Q: What does r2SCAN+rVV10 give for a Cl atom (bonded to Ge, and to Cu of the surface; one of 2 alike) of intact adsorbed GeCl2 on pristine Cu(111) (coverage 1.14 per nm²) (remark: at best metastable, as a reacted form is lower)?
A: The Cl-Ge bond distance is 2.38 Å, the r(Cl_ads–Cu_surf) is 2.37 Å and the height relative to the topmost heavy atom of the surface before adsorption is 2.4 Å.